First-principles data

According to r2SCAN+rVV10, AgSbSe2 (silver antimony selenide) (space group Pnma, orthorhombic) has a ΔH_f of -0.20 eV/atom. Experimentally, AgSbSe2 (Fm-3m) has a formation enthalpy of -91 kJ/mol (298 K, EMF).
According to DFT-r2SCAN, Zr4ZnP (space group P4/mcc) has a stiffness coefficient c11 of 195 GPa, a stiffness coefficient c12 of 77.8 GPa, a stiffness coefficient c13 of 93.7 GPa, a stiffness coefficient c33 of 173 GPa, a stiffness coefficient c44 of 89.8 GPa and a stiffness coefficient c66 of 59.3 GPa.
According to DFT-r2SCAN, Dy1 In1 Pt4 (space group F-43m, cubic) has a bare intraband plasma frequency ħω_p of 3.72 eV, a lowest plasmon energy of 13.12 eV, a fraction of incident sunlight absorbed by an opaque specimen of 42 %, a T_lum (film thickness 10 nm) of 15 % and an average interband contribution to Im(ε) in the 800–2500 nm range of 37.
At the DFT-r2SCAN level, Al1 Sn1 V4 (space group Cmmm, orthorhombic) shows a calculated E_g of 0.00 eV.